DFT results

When ScInBr4 (C2/m, no. 12) is calculated with r²SCAN+rVV10, the electron band mass is 1.30 m₀. We ran r²SCAN+rVV10 on RbAuSe (Pmma, no. 51) and found that its 4p orbital population per Rb atom (occupied states) is 6.0, its normalized first moment of the occupied Rb 4p projected density of states about the VBM is -11.37 eV, its 5d orbital population per Au atom (occupied states) is 9.6, its normalized first moment of the occupied Au 5d projected density of states about the VBM is -3.80 eV, its 4p orbital population per Se atom (occupied states) is 4.9 and its normalized first moment of the occupied Se 4p projected density of states about the VBM is -2.43 eV. We ran r²SCAN on CaNiAs2 (I4/mmm, no. 139) and found that its absorption cross section per unit volume of a small sphere in water from 400 to 700 nm is 25 μm²/μm³ and its absorption cross section per unit volume of a small sphere in water from 700 to 1350 nm is 4.0 μm²/μm³. We ran r²SCAN on Zr9Mo4P (P63/mmc) and found that its absorptive part of the interband relative permittivity at 3 eV is 19 and its absorptive part of the interband relative permittivity at 5 eV is 11. We ran r²SCAN+U on CrHfVO6 (P42nm, no. 102) and found that its effective density of states in the valence band at room temperature is 2.3e+20 per cm³, its VB1–VB2 splitting in the spin channel of the VBM is 0.00 eV and its absolute VBM↑–VBM↓ separation is 0.54 eV. We ran r²SCAN on TiCuZn2 (P4/mmm) and found that its spectral extent of optical hyperbolicity is 0.00 eV and its avg. Im ε_inter for λ from 800 to 2500 nm is 28. We ran r²SCAN+rVV10 on Ba2SrThSe7 (Imm2, no. 44) and found that its heat of formation is -1.89 eV per atom. When Sc2FeSi2 (P4/mbm) is calculated with r²SCAN, the net spin moment is 0.00 μ_B/atom. We ran r²SCAN on PtSn4 (Ccce, no. 68) and found that its electric field gradient Vzz at Sn is 2.82 ×10²¹ V/m² and its EFG asymmetry parameter η at the Sn site is 0.71. When Hf2InB2 (Cmmm, no. 65) is calculated with r²SCAN, the (ρλ)_max (worst transport axis) is 20.0 ×10⁻¹⁶ Ω m². When CsMo3Se3 (P63/m, no. 176) is calculated with r²SCAN+rVV10, the bulk modulus K is 36 GPa. When Mg2CoB6 (Pbam, no. 55) is calculated with r²SCAN, the shear elastic modulus is 155 GPa, the Young's modulus is 366 GPa, the Poisson's coefficient ν is 0.18, the ρ is 3.66 g cm⁻³, the bulk modulus −V(∂P/∂V) is 185 GPa and the universal anisotropy is 0.44.